DFT results

Within HSE06, a neutral O vacancy (V_O) (site 3 of 3) in Li5NbO5 in #15 (44-atom supercell) is found to have a theoretical largest energy gap near the Fermi level of 3.463 eV and a theoretical electronic gap between occupied and empty levels of 1.613 eV.

Hf3Nb3CoSb2 in #189 was studied in HSE06, where its formation enthalpy equals -0.3 eV atom⁻¹.

A neutral As vacancy (V_As) in monazite-type LaAsO4 in #14 (24-atom supercell) was studied in evGW0@r2SCAN, where its theoretical largest energy gap near the Fermi level equals 4.934 eV and its theoretical electronic gap between occupied and empty levels equals 4.934 eV.

A (100)-oriented surface of Ca2HfO4 in #55 (slab thickness = 5.7 Å) was studied in PBEsol, where its E_surf equals 1.5 J/m².

A (11-20)-cut slab of CaNbB4 (thickness ~8 Å, Mg replacing the outermost Ca atoms) was studied in PBEsol, where its DOS within ~0.2 eV of EF equals 0.431 states/eV per atom.

A (110)-oriented surface of TiRhAs in #216 (slab thickness = 4.1 Å) was studied in r²SCAN, where its IP equals 4.2 eV.

Sc2Pt2Ga in Immm was studied in r²SCAN, where its DOS within ~0.2 eV of EF equals 0.556 states/eV per atom.

Pb3Sn2SeTe4 in #44 was studied in r2SCAN+rVV10, where its theoretical direct gap Eg,dir equals 0.333 eV.

Within r²SCAN, LaPtAs in #194 is found to have a DOS within ~0.4 eV of EF of 0.310 states/eV per atom.

Within PBEsol, a Cu atom occupying a Co lattice site (Cu_Co) (next to 12 Co) in Cr23C6-type Co23B6 (1 out of 23) is found to have a length of lattice vector a of 10.29 Å, a mean dopant-site bond length (CN = 12) of 2.474 Å and a ΔV/V (per-atom volumes) of 0.254 %.

Within PBEsol, a (010)-oriented surface of InGaPAs in #25 (slab thickness = 10.2 Å) is found to have an electron affinity χ of 4.3 eV.

A neutral Se vacancy (V_Se) in K5CoSeO2 in #123 (36-atom supercell) was studied in r2SCAN50 (remark: doubtful), where its theoretical largest energy gap near the Fermi level equals 1.631 eV.

A (110)-oriented surface of RuFeAl2 in #225 (slab thickness = 4.1 Å) was studied in PET-OMat-S (machine-learned potential), where its E_surf equals 1.9 J/m².

Within HSE06, a neutral Pt-on-Sc antisite (4-fold site) in Sc6PtSe2 in P-62m (27-atom cell, from the pure elements) (remark: doubtful: it includes the strain energy of another functional's geometry) is found to have a defect formation energy of -1.3 eV.

Within r²SCAN, a Li atom occupying a Si lattice site (Li_Si) (site 5 of 5) in SiC in #156 (1 out of 35) is found to have a total spin magnetic moment of the cell of 3 μB and a max. atomic spin moment ms of 0.382 μB.

A (010)-oriented surface of ZrTe2 in #12 (slab thickness = 7.7 Å) was studied in r2SCAN+SOC (remark: doubtful: it includes the strain energy of another functional's geometry), where its E_surf equals 0.8 J/m².